DFT results

1. 2H-SnS2 (P-3m1), -0.8% biaxial strain in the (10-10) plane: r²SCANh calculated Eg 2.44 eV; vs lab value: unstrained SnS2 (P-3m1): band gap = 2.31 eV
2. wurtzite CdSe (P6_3mc), at 1 GPa: GLLB-SC calculated smallest valence-to-conduction band gap at the same k-point 1.506 eV; vs lab value: CdSe (P63mc) at ambient pressure: band gap = 1.7 eV (300 K)
3. SnCu2SiP4 (I-4): BEEF-vdW N(E) within ~0.2 eV of EF 0.525 states/eV per atom
4. Pb2Mn2S3Te (Pm): r²SCAN+rVV10 (remark: not the ground state; doubtful) effective mass of electrons 0.93 m_0
5. Ga5MgO8 (F-43m): r²SCAN N(E) within ~0.4 eV of EF 0.083 states/eV per atom
6. Ti6AuAs2 (P-62m): PET-OMat-S (machine-learned potential) wavenumber of the lowest-lying optical phonon at the Brillouin zone centre (negative if imaginary) 82.63 1/cm
7. Ag8Mo (I4/mmm): GGA-PBEsol C13 106.7 GPa, C33 122.3 GPa, C44 54.45 GPa, maximum local spin moment 2.266 Bohr magnetons, polycrystalline Poisson's ratio ν (Hill average) 0.379, polycrystalline longitudinal sound velocity 3.832 km s⁻¹
8. 3C-SiC (F-43m), +0.75% shear strain between [110] and [001]: r²SCAN+D4 calculated smallest valence-to-conduction band gap at the same k-point 5.006 eV; vs lab value: unstrained SiC (cubic, F-43m): smallest direct gap = 6.0 eV (300 K)